Simulation summary

| formula | case | theory | result |
|---|---|---|---|
| monoanion [RuF(OH)3(H2O)2]⁻ in water solution | octahedral, spin multiplicity 2 | B3LYP-D4/C-PCM with no outer waters | Ru–F bond length 2.047 angstrom; shortest bond distance r(Ru–OH) 1.964 angstrom; longest Ru–OH bond 2.048 angstrom; shortest Ru–O(water) distance 2.182 angstrom; maximum Ru–O(water) bond length 2.196 angstrom |
| [RuF(OH)(H2O)4]2+ (solvent: water) | octahedral, S = 1 | B3LYP-D4/C-PCM with no outer waters | Ru–F bond length 1.903 angstrom; Ru–O(hydroxide) bond distance 1.858 angstrom; shortest Ru–O(water) distance 2.034 angstrom; maximum Ru–O(water) bond length 2.053 angstrom |